Within r²SCAN+U, triclinic MnTi₃Sb₂P₆O₂₄ (space group P1) is found to have a magnetization of 0.072 T. monoclinic AgYCa₂Te₄ (space group P2/m) was studied in r²SCAN+rVV10, where its number of 4d electrons per silver atom in filled states equals 9.9, its normalized first moment of the occupied Ag 4d projected density of states about the VBM equals -3.43 eV, its number of 4d electrons per yttrium atom in filled states equals 1.8, its number of 5s electrons per tellurium atom in filled states equals 1.8, its normalized first moment of the occupied Te 5s projected density of states about the VBM equals -10.76 eV and its number of 5p electrons per tellurium atom in filled states equals 5.1. monoclinic CdLaB₅O₁₀ (space group P2₁/c) was studied in r2SCAN meta-GGA, where its Bader volume averaged over La sites equals 17.7 Å³, its Bader volume averaged over Cd sites equals 14.1 Å³, its Bader volume averaged over B sites equals 1.3 Å³ and its Bader volume averaged over O sites equals 12.9 Å³. monoclinic C₇H₆F₂ (space group P2₁/c) was studied in r²SCAN+rVV10, where its hole effective mass along [010] equals 4.4 m₀, its mh* (5° from a) equals 7.0 m₀ and its effective mass of holes at 5° to the ab-plane normal equals 19 m₀.